crystal, symmetry, method, result
KHPO3F, P21, r²SCAN, average net Bader charge per K atom 0.90 e; average net Bader charge per H atom 0.67 e; average net Bader charge per P atom 3.87 e; average net Bader charge per O atom -1.53 e; average net Bader charge per F atom -0.85 e
VMn2Zn, #123, r²SCAN, average net Bader charge per V atom 0.57 e; average net Bader charge per Mn atom -0.05 e; average net Bader charge per Zn atom -0.48 e